When the reaction Si2H6(g) → SiH3* + SiH3* (dissociative adsorption) at two neighbouring rebonded atoms at a step's foot (bare Ge and bare Ge) on Si(001)-(2×1) with SB steps having rebonded edges and H passivation away from the reaction site (4.73 nm² surface cell) is calculated with transition-state theory on rev-vdW-DF2//r2SCAN+rVV10 (remark: r2SCAN+rVV10 missed its lab check on barriers), the common logarithm of the rate constant in s⁻¹ for the adsorbed reactant to cross the barrier at 800 °C is 10.3 and the common logarithm of the rate constant in s⁻¹ for the adsorbed reactant to cross the barrier at 1000 °C is 10.6.
We ran transition-state theory on HSE06-D3(BJ)//r2SCAN+rVV10 on the reaction Ga(CH3)2* → GaCH3* + CH3* (decomposition of an adsorbed fragment; the group's CH3 moves to a surface Si atom that is three or more bonds from its site, and its Ga atom bonds to a surface Si atom that is two bonds from its site) at the two atoms of one dimer (Si-Ga(CH3)2 and Si-CH3) on otherwise clean Si(001)-2×1 (2.36 nm² cell) (remark: r2SCAN+rVV10 missed its lab check on barriers; a state with two lone dangling bonds may have a lower, spin-polarized form) and found that its decadic logarithm of the kinetic constant for passing over the barrier, k in s⁻¹, at 400 °C is 9.7, its decadic logarithm of the kinetic constant for passing over the barrier, k in s⁻¹, at 600 °C is 10.2, its decadic logarithm of the kinetic constant for passing over the barrier, k in s⁻¹, at 800 °C is 10.5 and its decadic logarithm of the kinetic constant for passing over the barrier, k in s⁻¹, at 1000 °C is 10.7.
We ran transition-state theory on r2SCAN+rVV10 on the etch step (*O)3Si(CH3) + HF(g) + NH3(g) → (*O)3SiF + CH4(g) + NH3(g) (HF replacing CH3, with NH3 as the proton's relay) on amorphous SiO2 with 4.1 Si-CH3 per nm² (at the Si that starts bonded to O at 1.62, O at 1.64, O at 1.67 and C at 1.85 Å, whose 1.85 Å bond breaks, 1.45 nm² cell) (remark: this method missed its lab check on barriers; a lower path may exist; may include the release of crowding strain; one patch of a glass that a learned potential made; one site of one small amorphous model) and found that its log10 of the rate constant in s⁻¹ for passage from the adsorbed state through the TS at 25 °C is -23.1, its log10 of the rate constant in s⁻¹ for passage from the adsorbed state through the TS at 250 °C is -8.4 and its log10 of the rate constant in s⁻¹ for passage from the adsorbed state through the TS at 600 °C is -0.6.